DFT results

Formula & Space group & System & Functional & Result \\
\hline
Mg2Zn3O5 & Imm2 & - & r2SCAN meta-GGA & average volume per atom 11.8 Å^3/atom \\
ordered Si0.3Ge0.7 & No. 160 & - & SCAN & harmonic mean of the directional hole effective masses 0.107 mₑ \\
Ba6SnSiO10 & No. 121 & - & rigid-ion Morse (force field) & K_0 57 GPa \\
ScGe2NbO8 & I-4 & +1% uniaxial strain along [001] & DFT (PBEsol) & average volume per atom 10.0 Å^3/atom \\